First-principles data

Within ωB97X-D3(BJ), gaseous Ag(PF3)⁺ (singlet, cation of: (trifluorophosphine)silver) is found to have an Ag–P distance of 2.411 Å.